First-principles data

GaP(100) covered by tetragonal ZrO2(100) | r2SCAN+rVV10 with HSE06 band edges | valence band lineup (ZrO2 measured from GaP) -3.36 eV | conduction band lineup (ZrO2 measured from GaP) 0.12 eV